Formula	System	Method	Remark	Result
aqueous silicon oxynitride etch step in which water breaks the Si-N bond of the model cluster Si(OSiH3)(NH2)2-NHSiH3 with the help of H3PO4	associative attack at 1 molar etchant, with 3 more water molecules included explicitly	PBE0-D3(BJ)/SMD//B3LYP-D4	this method missed its lab check; in ωB97M-V/SMD it lies below a neighboring minimum, so is no barrier from that side	Gibbs free energy of the fourth transition state (H transfer) relative to the separated reactants at 25 °C -45.6 kJ mol⁻¹
Si-O scission by HF(aq) in Si(OH)3-OAl(OH)2(H2O) (Al silicate cluster)	associative attack at 1 molar etchant, with 3 more water molecules included explicitly	r2SCAN-D4/SMD//B3LYP-D4	this method missed its lab check; includes the metal's uptake of water; the metal may hold too few waters; forms with a further bridge, which can be much lower, were left out	ΔG(TS4) vs. separated reactants (2 H transfers, 25 °C) 10.9 kJ mol⁻¹; Gibbs free energy change from the separated reactants to the fourth intermediate (an adduct) at 25 °C 0.4 kJ mol⁻¹; ΔG of TS5 (Si–O cleavage) vs. separated reactants at 25 °C 6.3 kJ mol⁻¹; product-complex free energy at 25 °C, referenced to the free reactants -19.6 kJ mol⁻¹
aqueous Si-N bond rupture in the Si(OSiH3)2(OH)-NHSiH3 cluster model of Si oxynitride with F⁻ as the etching species	associative attack at 1 molar etchant, with 3 more water molecules included explicitly	ωB97M-V/SMD//B3LYP-D4	this method missed its lab check; in ωB97M-V/SMD it lies below a neighboring minimum, so is no barrier from that side	TS4 Gibbs energy ΔG referenced to the separate reactants at 25 °C (Si–N bond rupture) 37.4 kJ mol⁻¹
the aqueous cleavage of the Ge-O bond of Ge(OH)F2-OGe(OH)3 (a cluster model of GeO2) by H3PO4	3 further explicit waters, etchant at 1 mol/L, associative path	r2SCAN-D4/SMD//B3LYP-D4	this method missed its lab check; in ωB97M-V/SMD it lies below a neighboring minimum, so is no barrier from that side	ΔG(TS4) vs. separated reactants (2 H transfers, 25 °C) -19.6 kJ mol⁻¹
aqueous SiF3-OSi(OH)3 + H3PO4 reaction (Si–O cleavage, SiO2 cluster model)	associative attack at 1 molar etchant, with 3 more water molecules included explicitly	PBE0-D3(BJ)/SMD//B3LYP-D4	this method missed its lab check	Gibbs free energy of the fourth transition state (H transfer) relative to the separated reactants at 25 °C 43.1 kJ mol⁻¹; Gibbs free energy change from the separated reactants to the fourth intermediate (an adduct) at 25 °C 40.8 kJ mol⁻¹; ΔG of TS5 (Si–O cleavage) vs. separated reactants at 25 °C 44.6 kJ mol⁻¹; product-complex free energy at 25 °C, referenced to the free reactants 12.6 kJ mol⁻¹
the aqueous cleavage of the Ge-O bond of GeCl3-OGeH3 (a cluster model of GeO2) by F⁻	3 further explicit waters, etchant at 1 mol/L, associative path	LC-ωPBE-D3(BJ)/SMD//B3LYP-D4	this method missed its lab check	TS4 Gibbs energy ΔG referenced to the separate reactants at 25 °C (Ge–O bond rupture) 32.2 kJ mol⁻¹; product-complex free energy at 25 °C, referenced to the free reactants 9.9 kJ mol⁻¹
Si–O bond cleavage in SiF3-OSi(OH)3 (a cluster model of SiO2) by F⁻ in aqueous solution	associative attack at 1 molar etchant, with 3 more water molecules included explicitly	DLPNO-CCSD(T)/CBS//B3LYP-D4 plus ωB97M-V/SMD solvation	this method missed its lab check	TS4 Gibbs energy ΔG referenced to the separate reactants at 25 °C (Si–O bond rupture) -2.7 kJ mol⁻¹; product-complex free energy at 25 °C, referenced to the free reactants -24.0 kJ mol⁻¹
the aqueous cleavage of the Si-O bond of SiF3-OSiH3 (a cluster model of SiO2) by OH⁻	3 further explicit waters, etchant at 1 mol/L, associative path	ωB97M-V/C-PCM//B3LYP-D4	this method missed its lab check	TS4 Gibbs energy ΔG referenced to the separate reactants at 25 °C (Si–O bond rupture) -35.8 kJ mol⁻¹; product-complex free energy at 25 °C, referenced to the free reactants -72.3 kJ mol⁻¹